According to vdW-DF3-opt2, Nb₄CN₂S₂ (space group P3̄m1) has a volume per atom of 13.3 Å3/atom. At the r2SCAN level, Ag2InAlO4 (space group P-3m1) shows a r2SCAN phonon thermal conductivity in the a direction at room temperature from Boltzmann transport theory of 14.32 W m-1 K-1, a κL along b at room temperature (r2SCAN, phonon BTE) of 14.32 W m-1 K-1, a c-axis lattice thermal conductivity at room temperature from the Boltzmann transport equation with r2SCAN of 18.08 W m-1 K-1, a thermal-conductivity-weighted median phonon mean free path at room temperature from r2SCAN BTE calculations of 41.4 nm, an average lattice thermal conductivity κL at room temperature without isotope scattering (Boltzmann transport equation, r2SCAN) of 15.70 W m-1 K-1 and a four-phonon contribution to the total scattering rate of heat-carrying phonons at room temperature (BTE, r2SCAN) of 12.4 %. At the r2SCAN with independent particles and HSE06's gap level, LaInW2O8 (space group I-4) shows a polarization anisotropy of the absorption onset of 0.21 eV, a high-frequency dielectric constant ε∞ in the independent-particle approximation of 4.79, a photovoltaic efficiency limit for an absorber thickness of 500 nm of 9.7 % and an α at λ = 589 nm of 0.00 per μm. According to r2SCAN, Tc₆IrSi (space group P6̄m2) has a net spin moment of 0.00 μB/atom.